First-principles data

With PBE0-D3(BJ)/SMD//B3LYP-D4, we obtain for the aqueous cleavage of the Ga-O bond of [Ga(OH)3-OSi(OH)3]⁻ (a cluster model of a silicate of Ga) by HF with H3O⁺ (3 extra explicit H2O, [preassociated etchant] = 1 M, via initial coordination of the entering group to the metal) (remark: this method missed its lab check; includes the metal's uptake of water; the metal may hold too few waters; forms with a further bridge, which can be much lower, were left out) a Gibbs free energy of the first transition state (Ga-F bond formation) relative to the separated reactants at 25 °C of -25.0 kJ mol⁻¹.
Calculations on HF-induced Y–O bond scission in Y(OH)<sub>2</sub>(H<sub>2</sub>O)-OSi(OH)<sub>3</sub> (a cluster representing yttrium silicate) in water (extra explicit waters: 3, etchant: 1 M, path: new group binds to the metal first) with ωB97M-V/SMD//B3LYP-D4 (remark: this method missed its lab check; includes the metal's uptake of water; the metal may hold too few waters; forms with a further bridge, which can be much lower, were left out) yield a Gibbs free energy of the first transition state (Y-F bond formation) relative to the separated reactants at 25 °C of -65.2 kJ mol⁻¹, a relative free energy of the pre-cleavage intermediate carrying a new non-aqua ligand on the metal (25 °C, sum of isolated reactants set to zero) of -97.9 kJ mol⁻¹ and a free energy of the second transition state (Y–O bond breaking) relative to the isolated reactants at 25 °C of -61.7 kJ mol⁻¹.